DFT results

Formula; Space group; Case; Functional; Volume [Å^3/atom]
Sc3Ga2AlN6; Cm; at p = 16 GPa; r²SCAN; 11.3